DFT results

Within unimolecular rate theory on r2SCAN-D4//PBE0-D3(BJ), gaseous Ru(Me-amd)2(CO)2 (10 Pa in 100 Pa of N2, Me-amd: N,N'-dimethylacetamidinate) (remark: the same calculation in ωB97M-V missed its lab check on main-group rates) is found to have an upper-limit log10 k$_{tot}$ (k$_{tot}$ in s⁻¹), single-step unimolecular dissociation, all channels, 200 °C of -1.7.